compound & method & remark & reaction energy with each species adsorbed separately [eV] \\
\hline
CH$_{3}$NCH$_{2}$(ads) → CH$_{2}$NCH$_{2}$(ads) + H(ads) on HfN(100) with mixed Hf/N termination & RPBE//rev-vdW-DF2 & not checked against measurements; the program warned about an electronic state & 0.44 \\